| compound | symmetry | theory | remark | bulk-to-shear modulus ratio | longitudinal wave velocity [km/s] | transverse speed of sound [km/s] | average elastic wave velocity v_m [km/s] | T_Debye [K] | minimum lattice thermal conductivity [W m⁻¹ K⁻¹] |
|---|---|---|---|---|---|---|---|---|---|
| Co3 Ni5 | P2/m | r2SCAN | metallic, and in good metals electrons carry most of the heat | 2.16 | 6.22 | 3.32 | 3.71 | 503 | 1.5 |